## H at an interstitial site in amorphous In-W oxide (In:W = 5:1 at. ratio), S5 (165-atom structural model)
HSE06 results
remark: a learned potential made the glass; the activation energy is too high, to judge by measurements on In-Ga-Zn oxides
minimax barrier for long-range diffusion starting at the lowest-energy site, charge state +1: 1.09 eV

## H at an interstitial site in amorphous In-Ga oxide (In:Ga = 1:5 at. ratio), S2 (180-atom structural model)
HISS results
remark: a learned potential made the glass; the activation energy is too high, to judge by measurements
minimax barrier for long-range diffusion starting at the lowest-energy site, charge state +1: 1.20 eV

## interstitial hydrogen in amorphous indium gallium zinc oxide (In:Ga:Zn = 5:1:3), S4 (168-atom structural model)
r²SCAN results
remark: a learned potential made the glass; the activation energy is too high, to judge by measurements
minimax barrier for long-range diffusion starting at the lowest-energy site, charge state +1: 1.18 eV

## interstitial H in amorphous In-Sn-Zn oxide (In:Sn:Zn = 3:1:2), mean over samples
HSE06 (relaxed in HSE06) results
remark: a learned potential made the glass; the activation energy is too high, to judge by measurements on In-Ga-Zn oxides
minimax barrier for long-range diffusion starting at the lowest-energy site, charge state +1: 1.18 eV

## interstitial hydrogen in amorphous indium tin zinc oxide (In:Sn:Zn = 4:1:1), S3 (150-atom structural model)
HSE06 results
remark: a learned potential made the glass; the activation energy is too high, to judge by measurements on In-Ga-Zn oxides
minimax barrier for long-range diffusion starting at the lowest-energy site, charge state +1: 1.41 eV

## interstitial hydrogen in amorphous indium tin zinc oxide (In:Sn:Zn = 1:1:1), S2 (150-atom structural model)
HSE06 (relaxed in HSE06) results
remark: a learned potential made the glass; the activation energy is too high, to judge by measurements on In-Ga-Zn oxides
minimax barrier for long-range diffusion starting at the lowest-energy site, charge state +1: 1.50 eV